SnFeMnTa in F-43m was studied in r2SCAN, where its atomic volume equals 14.1 Å3/atom.